First-principles data

| Crystal | Symmetry | System | Theory | Remark | Result |
|---|---|---|---|---|---|
| Cs2KCdF6 | #12 | K_Cs× center, 30-atom cell, chemical potentials of the pure elements | LDA | doubtful: it includes the strain energy of another functional's geometry | formation energy E_f 0.50 eV |
| LiFeCl4 | #82 | (100) surface, 8.4 Å thick layer | r²SCAN | - | net magnetization 0.83 Bohr magnetons per atom |